Calculated properties

DFT (r2SCAN) predicts that rhombohedral SnGeS$_{2}$ (R3m, #160) (remark: without LO-TO splitting) has a highest zone-center phonon frequency of 347 cm⁻¹.

DFT (r2SCAN) gives tetragonal CuBe$_{2}$GaS$_{4}$ (I$\bar{4}$, #82) (remark: without LO-TO splitting) a highest zone-center phonon frequency of 560 cm⁻¹.

r2SCAN+rVV10 gives orthorhombic Rb$_{3}$TaO$_{4}$ (Pnma, #62) (remark: without LO-TO splitting) a highest zone-center phonon frequency of 848 cm⁻¹.

DFT (r2SCAN) predicts that PdV2O6 (P-1) (remark: without LO-TO splitting) has a highest zone-center phonon frequency of 899 cm⁻¹.